Simulation summary

ZrPtGe (F-43m) by a photovoltaic cell's simulation (drift-diffusion, with HSE06's gap and AMSET on r2SCAN's bands) → power conversion efficiency under 638 nm laser illumination 0.00 %